compound  case  functional  remark  additional specific resistance due to the solute [fΩ m²]  Sharvin-corrected specific resistance [fΩ m²]  mean electron reflection probability [%]  areal Landauer conductance [×10¹⁵ S/m²]
B at the Σ9 (114)[1-10] symmetric tilt grain boundary in bcc Mo  interstitial, 2.37 solute atoms per nm²  r2SCAN + Landauer transport  this method missed its lab check on pure metals' clean boundaries  0.025  0.915  52.9  0.5783
Mg at the (10-11)[1-210] symmetric tilt grain boundary in hcp Ru  substituting for Ru, 7.6 solute atoms per nm²  r2SCAN + Landauer transport  this method missed its lab check on pure metals' clean boundaries; may not be converged  0.768  1.05  63.1  0.5996